When CrTa3P6O24 (R3, #146) is calculated with HSE06, the calculated smallest direct band-gap energy Eg,dir is 4.78 eV and the calculated band gap with SOC is 4.71 eV.
We ran r2SCAN on Fe3Nb (R-3m, #166) and found that its plasma frequency ωp is 2.50 eV, its square root of the mean-square Fermi velocity is 1.72 ×10⁵ m/s, its product of resistivity and mean free path is 15.8 ×10⁻¹⁶ Ω m², its ħω_p,min is 1.94 eV, its ωp,max is 2.73 eV and its ρλ product along the best axis is 13.7 ×10⁻¹⁶ Ω m².
We ran r²SCAN shifted to the HSE06 gap on NaHF2 (sodium acid fluoride) (Pnnm, #58) and found that its long-wavelength refractive index is 1.31, its ion-clamped dielectric constant is 1.71, its refractive index at a wavelength of 589 nm is 1.31, its birefringence in the long-wavelength limit is 0.050, its optical anisotropy Δn (589 nm) is 0.050 and its Abbe number is 120. Experimentally, NaHF2 (R-3m) has a refractive index of 1.33 (single crystal, at 589 nm, along c).
We ran r2SCAN on TiMnNi2Ir2Al2 (P-4m2) and found that its CIELAB lightness L* is 79, its a* coordinate in CIELAB color space is 0.00, its b* is 5 and its C* is 5.
When Sn3ULi2Se6 (C2/m, #12) is calculated with r²SCAN+rVV10, the magnetic moment per atom is 0.00 Bohr magnetons per atom.
We ran r²SCAN+rVV10 on RbTlTe5 (Cm) and found that its calculated smallest direct band-gap energy Eg,dir is 0.48 eV and its calculated band gap with SOC is 0.10 eV.
We ran r2SCAN on CsSbClF3 (I-42m, #121) and found that its elastic modulus c11 is 32.3 GPa, its elastic modulus c12 is 5.3 GPa, its elastic modulus c13 is 11.1 GPa, its elastic modulus c33 is 21.6 GPa, its elastic modulus c44 is 7.3 GPa and its elastic modulus c66 is 6.3 GPa.
We ran r2SCAN on Sn4GaCu3La2 (P-4m2, #115) and found that its shortest Cu–Sn distance is 2.52 Å, its shortest Ga–Sn distance is 2.70 Å and its shortest La–Sn distance is 3.41 Å.
We ran r2SCAN on BaPtGe2 (Cmcm) and found that its N(EF) with SOC is 0.35 per eV per atom.
We ran r²SCAN + spin-orbit coupling on BiPb2RbCl8 (P2/m, #10) and found that its r2SCAN+SOC band gap is 2.28 eV.
We ran HSE06 on PaCeS3 (Pnma, #62) and found that its calculated bandgap is 0.00 eV.
When Au2CoY8 (C2/m, #12) is calculated with r2SCAN, the largest sphere-integrated spin magnetisation is 1.55 μ_B.
When Fe2V4O13 (iron tetrapolyvanadate) (P21/c, #14) is calculated with r²SCAN+U, the B/G is 1.36, the speed of longitudinal sound waves is 5.08 km/s, the transverse speed of sound is 3.10 km/s, the mean sound velocity vm is 3.42 km/s, the θD is 415 K and the minimal lattice thermal conductivity (k_min) is 1.0 W/mK.
We ran HSE06 on IrTi6N4 (Cmcm, #63) and found that its calculated band gap with SOC is 0.00 eV.
When Al2Zn10La (Fmmm, #69) is calculated with r2SCAN, the small-sphere absorption in water over the 400–700 nm range is 7.8 μm²/μm³ and the small-sphere absorption in water over the 700–1350 nm range is 2.4 μm²/μm³.
When IrTi6Sb (Pm-3, #200) is calculated with r2SCAN, the number of 3d electrons per titanium atom in filled states is 3.0, the occupied Ti 3d band center relative to the Fermi level is -1.28 eV, the number of 5d electrons per iridium atom in filled states is 7.9, the occupied Ir 5d band center relative to the Fermi level is -3.00 eV, the number of 5s electrons per antimony atom in filled states is 1.5 and the occupied Sb 5s band center relative to the Fermi level is -10.73 eV.
We ran r2SCAN on RuZr3Sc3Te2 (P-62m, #189) and found that its imaginary dielectric function ε2 (interband only) at 3 eV is 13 and its imaginary dielectric function ε2 (interband only) at 5 eV is 8.1.
When Pt5Rh4Ru (P4/mmm, #123) is calculated with r2SCAN, the volume is 14.5 Å3/atom.
We ran r2SCAN on Co4TaHf (F-43m, #216) and found that its magnetic moment per atom is 0.80 Bohr magnetons per atom.
We ran HSE06 on Cs2Ca3Cl8 (C2/m) and found that its calculated smallest direct band-gap energy Eg,dir is 6.69 eV and its calculated band gap with SOC is 6.57 eV.
When RuEuO4 (Pbcn, #60) is calculated with r2SCAN, the avg. Bader charge (Eu) is 2.12 e, the avg. Bader charge (Ru) is 2.14 e and the avg. Bader charge (O) is -1.07 e.
We ran r2SCAN on AlNiY4 (F-43m, #216) and found that its magnitude of the Al quadrupole coupling constant is 4.14 MHz and its highest NQR transition frequency for Al is 1.24 MHz.
We ran r²SCAN + spin-orbit coupling on Li4RbCsSb2 (Pmm2, #25) and found that its r2SCAN+SOC band gap is 1.17 eV.
We ran r2SCAN on Zr4SbAsP2 (P-6m2, #187) and found that its imaginary dielectric function ε2 (interband only) at 3 eV is 13 and its imaginary dielectric function ε2 (interband only) at 5 eV is 9.1.
When TbFe3(BO3)4 (terbium ferroborate) (P3121, #152) is calculated with r²SCAN+U, the number of 5d electrons per terbium atom in filled states is 1.1, the barycentre of the filled part of the Tb 5d band referenced to the valence band edge Ev is -3.40 eV, the number of 3d electrons per iron atom in filled states is 5.6, the barycentre of the filled part of the Fe 3d band referenced to the valence band edge Ev is -5.83 eV, the number of 2p electrons per boron atom in filled states is 1.0 and the barycentre of the filled part of the B 2p band referenced to the valence band edge Ev is -4.80 eV.
When TlNaB2Br8 (R-3, #148) is calculated with r²SCAN+rVV10, the calculated min. direct gap (incl. SOC) is 4.23 eV.
When AlNiPd2 (Fm-3m, #225) is calculated with r2SCAN, the E_f is -0.53 eV atom⁻¹.
We ran r2SCAN on In2Zn3La3 (Cmcm, #63) and found that its Vzz(In) is 4.35 ×10²¹ V/m², its In quadrupolar asymmetry parameter ηQ is 0.44, its magnitude of the In quadrupole coupling constant is 81.2 MHz and its highest NQR transition frequency for In is 13.3 MHz.
When the 121Sb Mössbauer spectrum of NiSb2F8·6H2O (P21/c) is calculated with r²SCAN+rVV10, the δ(Sb) relative to InSb is -6.47 mm/s, the Sb quadrupole interaction eQV_zz is 15.65 mm/s, the Vzz(Sb) is -35.7 ×10²¹ V/m² and the Sb quadrupolar asymmetry parameter ηQ is 0.05.
We ran r2SCAN on LaRb3As2O6 (P-3m1, #164) and found that its electron effective mass mn* (density of states) is 4.8 mₑ, its NC (300 K) is 2.7e+20 cm⁻³, its energy separation to the next conduction band is 0.31 eV, its hole effective mass is 1.9 mₑ, its density of states effective mass of holes is 3.8 mₑ and its 300 K effective density of valence-band states NV is 1.9e+20 cm⁻³.
We ran r2SCAN on Sc4Ag3Al (P4/mmm) and found that its avg. Bader charge (Sc) is 1.49 e, its avg. Bader charge (Ag) is -1.55 e and its avg. Bader charge (Al) is -1.33 e.
We ran HSE06 on Ba4SrNb3O12 (Im-3m) and found that its calculated bandgap is 0.00 eV.